Calculated properties

interstitial lithium at the interface of Si0.5Ge0.5 grown on (110)-oriented silicon, sheet concentration of 0.6×10¹⁴ atoms/cm² by r²SCAN (remark: the alloy is an ordered stand-in) -> E(impurity at interface) − E(impurity in bulk Si) -0.12 eV, impurity segregation energy (interface minus bulk Si0.5Ge0.5) 0.02 eV
NiSi2(110)/Si(110) interface with Bi substituted for Si, sheet concentration of 1.59×10¹⁴ atoms/cm² by r²SCAN (remark: an idealized interface; this method failed its lab check) -> E(impurity at interface) − E(impurity in bulk Si) -0.55 eV, impurity segregation energy (interface minus bulk NiSi2) -1.70 eV, solute partitioning energy from silicon into NiSi2 1.15 eV, electron barrier change due to interface doping, Φ_Bn(doped) − Φ_Bn(clean) -0.09 eV
Tl_Ge or Tl_Si at the Ge/Si(001) interface, sheet concentration of 1.69×10¹⁴ atoms/cm² by r²SCAN -> E(impurity at interface) − E(impurity in bulk Si) -0.45 eV, E(impurity at interface) − E(impurity in bulk Ge) 0.08 eV, partitioning energy (bulk Ge minus bulk Si) -0.53 eV
P in place of Ge or Si at the interface of Si0.5Ge0.5 on Si(111), 0.65×10¹⁴ per cm² by r²SCAN (remark: the alloy is an ordered stand-in) -> E(impurity at interface) − E(impurity in bulk Si) 0.01 eV, impurity segregation energy (interface minus bulk Si0.5Ge0.5) -0.03 eV
CoSi2(001) contact on Si0.5Ge0.5(001) with As at the Ge or Si site of the interface, sheet concentration of 0.81×10¹⁴ atoms/cm² by r²SCAN (remark: a nearly equal site gives another shift; the contact is strongly strained; an idealized interface; this method failed its lab check) -> impurity segregation energy (interface minus bulk Si0.5Ge0.5) -0.73 eV, impurity segregation energy (interface minus bulk CoSi2) -0.73 eV
Pb_Ge or Pb_Si at the Ge/Si(001) interface, sheet concentration of 1.69×10¹⁴ atoms/cm² by HSE -> E(impurity at interface) − E(impurity in bulk Si) -0.07 eV, E(impurity at interface) − E(impurity in bulk Ge) 0.00 eV, partitioning energy (bulk Ge minus bulk Si) -0.07 eV, change in the band-edge discontinuities (Ge side minus Si side) -0.02 eV
In_Ge or In_Si at the Ge/Si(001) interface, sheet concentration of 1.69×10¹⁴ atoms/cm² by r²SCAN -> E(impurity at interface) − E(impurity in bulk Si) -0.53 eV, E(impurity at interface) − E(impurity in bulk Ge) 0.08 eV, partitioning energy (bulk Ge minus bulk Si) -0.61 eV
silicon impurity on the gallium site at the Al(001)/GaAs(001) interface, arsenic-terminated, sheet concentration of 1.56×10¹⁴ atoms/cm² by HSE (remark: the reference site may not be converged; an idealized interface; the same calculation in r2SCAN failed its lab check on Si and Ge) -> impurity segregation energy (interface minus bulk GaAs) -0.81 eV
Ge- or Si-site As at the SiO2-on-Si0.75Ge0.25(001) interface, sheet concentration of 1.66×10¹⁴ atoms/cm² by HSE (remark: a nearly equal site gives another shift; an idealized interface; this method failed its lab check) -> impurity segregation energy (interface minus bulk Si0.75Ge0.25) 0.11 eV
substitutional Ni on the Ti site at the TiC(111)/4H-SiC(0001) interface, sheet concentration of 0.76×10¹⁴ atoms/cm² by r²SCAN (remark: an idealized interface; this method failed its lab check on Si and Ge) -> impurity segregation energy (interface minus bulk TiC) -2.65 eV, electron barrier change due to interface doping, Φ_Bn(doped) − Φ_Bn(clean) -0.04 eV
interstitial Br at the Si/Si0.75Ge0.25(001) interface, sheet concentration of 0.83×10¹⁴ atoms/cm² by r²SCAN (remark: the alloy is an ordered stand-in) -> impurity segregation energy (interface minus bulk Si0.75Ge0.25) -0.02 eV, E(impurity at interface) − E(impurity in bulk Si) -0.07 eV
In substituting for Si at the C54-TiSi2(010)/Si(001) interface, sheet concentration of 1.35×10¹⁴ atoms/cm² by HSE (remark: the contact is strongly strained; the reference site may not be converged; an idealized interface; the same calculation in r2SCAN failed its lab check) -> E(impurity at interface) − E(impurity in bulk Si) -1.80 eV, dopant segregation energy, C54 TiSi2 bulk to interface -1.55 eV, dopant redistribution energy from Si bulk into C54-TiSi2 bulk -0.25 eV
Se_Ge or Se_Si at the Ge/Si(110) interface, sheet concentration of 1.59×10¹⁴ atoms/cm² by r²SCAN -> E(impurity at interface) − E(impurity in bulk Si) -0.08 eV, E(impurity at interface) − E(impurity in bulk Ge) 0.04 eV, partitioning energy (bulk Ge minus bulk Si) -0.12 eV
H interstitial at the TiN(111)/Si(111) interface, sheet concentration of 1.95×10¹⁴ atoms/cm² by HSE (remark: another sort of site lies lower; the contact is strongly strained; an idealized interface; the same calculation in r2SCAN failed its lab check) -> E(impurity at interface) − E(impurity in bulk Si) -2.40 eV, impurity segregation energy (interface minus bulk TiN) -3.27 eV, solute partitioning energy from silicon into TiN 0.87 eV
Cu as an interstitial at the interface of In0.5Al0.5As on In0.5Ga0.5As(001), 0.72×10¹⁴ per cm² by r²SCAN -> impurity segregation energy (interface minus bulk In0.5Ga0.5As) -0.01 eV, impurity segregation energy (interface minus bulk In0.5Al0.5As) -0.03 eV
substitutional Al on the Ge site at the GaAs/Ge(001) interface, sheet concentration of 0.78×10¹⁴ atoms/cm² by r²SCAN -> E(impurity at interface) − E(impurity in bulk Ge) -0.65 eV
interstitial H at the C54-TiSi2(111)/Si(001) interface, sheet concentration of 1.12×10¹⁴ atoms/cm² by r²SCAN (remark: an idealized interface; this method failed its lab check) -> E(impurity at interface) − E(impurity in bulk Si) -1.88 eV, dopant segregation energy, C54 TiSi2 bulk to interface -0.83 eV, dopant redistribution energy from Si bulk into C54-TiSi2 bulk -1.06 eV, electron barrier change due to interface doping, Φ_Bn(doped) − Φ_Bn(clean) 0.00 eV
Sb in place of Si at the interface of SiO2 on Si(001), abrupt model, 0.84×10¹⁴ per cm² by r²SCAN (remark: a nearly equal site gives another shift; an idealized interface; this method failed its lab check) -> E(impurity at interface) − E(impurity in bulk Si) 0.07 eV
B in place of Si at the interface of ScSi(010) on Si(001), 1.69×10¹⁴ per cm² by r²SCAN (remark: another sort of site lies lower; a nearly equal site gives another shift; the reference site may not be converged; a lone dopant may differ; an idealized interface; this method failed its lab check) -> E(impurity at interface) − E(impurity in bulk Si) -1.01 eV, impurity segregation energy (interface minus bulk ScSi) -1.37 eV, solute partitioning energy from silicon into ScSi 0.36 eV
Al- or Ga-site Cd at the AlAs-on-GaAs(001) interface, sheet concentration of 0.78×10¹⁴ atoms/cm² by r²SCAN -> impurity segregation energy (interface minus bulk GaAs) 0.04 eV, impurity segregation energy (interface minus bulk AlAs) -0.12 eV
Zr-for-Mo substitution at the MoSi2/Si interface, MoSi2(001) ∥ Si(110), sheet concentration of 1.59×10¹⁴ atoms/cm² by HSE (remark: the contact is strongly strained; an idealized interface; the same calculation in r2SCAN failed its lab check) -> impurity segregation energy (interface minus bulk MoSi2) -2.04 eV
As- or P-site O at the In0.5Ga0.5As-on-InP(001) interface, sheet concentration of 1.43×10¹⁴ atoms/cm² by r²SCAN -> impurity segregation energy (interface minus bulk InP) -0.03 eV, impurity segregation energy (interface minus bulk In0.5Ga0.5As) -0.25 eV, energy change on moving the impurity from the interior of InP to the interior of In0.5Ga0.5As 0.23 eV
Pt in place of Ni at the interface of NiSi(212) on Si(001), 0.56×10¹⁴ per cm² by r²SCAN (remark: the contact is strongly strained; an idealized interface; this method failed its lab check) -> impurity segregation energy (interface minus bulk NiSi) -0.23 eV
F as an interstitial at the interface of Al0.5Ga0.5As on GaAs(001), 1.56×10¹⁴ per cm² by HSE -> impurity segregation energy (interface minus bulk GaAs) -0.87 eV, impurity segregation energy (interface minus bulk Al0.5Ga0.5As) -0.06 eV, energy change on moving the impurity from the interior of GaAs to the interior of Al0.5Ga0.5As -0.81 eV
substitutional Sb on the Si site at the MoSi2(001)/Si(110) interface, sheet concentration of 0.8×10¹⁴ atoms/cm² by r²SCAN (remark: the contact is strongly strained; the reference site may not be converged; an idealized interface; this method failed its lab check) -> E(impurity at interface) − E(impurity in bulk Si) -0.90 eV, impurity segregation energy (interface minus bulk MoSi2) -1.79 eV
P substituting for Ge or Si at the interface of Ge grown on Si0.25Ge0.75(001), sheet concentration of 1.59×10¹⁴ atoms/cm² by HSE (remark: the alloy is an ordered stand-in) -> impurity segregation energy (interface minus bulk Si0.25Ge0.75) -0.01 eV, E(impurity at interface) − E(impurity in bulk Ge) -0.08 eV, E(solute in Ge) − E(solute in Si0.25Ge0.75) 0.07 eV
substitutional Zn on the Si site at the GaP/Si(001) interface, sheet concentration of 1.69×10¹⁴ atoms/cm² by HSE -> E(impurity at interface) − E(impurity in bulk Si) -0.94 eV
As in place of Si at the interface of TiSi(111) on Si(001), 0.56×10¹⁴ per cm² by r²SCAN (remark: an idealized interface; this method failed its lab check) -> E(impurity at interface) − E(impurity in bulk Si) -0.86 eV, impurity segregation energy (interface minus bulk TiSi) -0.63 eV, electron barrier change due to interface doping, Φ_Bn(doped) − Φ_Bn(clean) 0.00 eV
Se in place of Si at the interface of TiN(001) on Si(001), 1.35×10¹⁴ per cm² by HSE (remark: a lone dopant may differ; an idealized interface; the same calculation in r2SCAN failed its lab check) -> E(impurity at interface) − E(impurity in bulk Si) -3.16 eV
Au(001)/GaAs(001) interface with O on the As site, sheet concentration of 1.56×10¹⁴ atoms/cm² by HSE (remark: an idealized interface; the same calculation in r2SCAN failed its lab check on Si and Ge) -> impurity segregation energy (interface minus bulk GaAs) -1.12 eV
Si-for-Ga substitution at the Pt/GaN interface, Pt(311) on GaN(10-10), sheet concentration of 2.02×10¹⁴ atoms/cm² by r²SCAN (remark: the reference site may not be converged; a lone dopant may differ; an idealized interface; this method failed its lab check on Si and Ge) -> impurity segregation energy (interface minus bulk GaN) -1.84 eV
Y-for-Ni substitution at the NiSi/Si interface, NiSi(101) ∥ Si(111), sheet concentration of 1.95×10¹⁴ atoms/cm² by r²SCAN (remark: another sort of site lies lower; a lone dopant may differ; an idealized interface; this method failed its lab check) -> impurity segregation energy (interface minus bulk NiSi) -2.77 eV, electron barrier change due to interface doping, Φ_Bn(doped) − Φ_Bn(clean) -0.26 eV